{"formula": "cubic ordered PbTe0.75Se0.25", "sg": "Pm-3m", "xc": "GFN1-xTB (tight binding)", "remark": "doubtful: the cell and its end members may not have kept one structure", "energy of mixing from PbSe and PbTe in the Fm-3m structure [meV/atom]": 26.64}